Simulation summary

r2SCAN meta-GGA gives tetragonal Th2LaBaSb3Te in P4/mmm, No. 123 a calculated band gap of 0.00 eV.